Calculated properties

Task: estimate the r²SCAN result for UTa2WC4 (P63/mmc) (remark: the magnetic order is undecided).
Answer: magnetic moment 0.00 μB per atom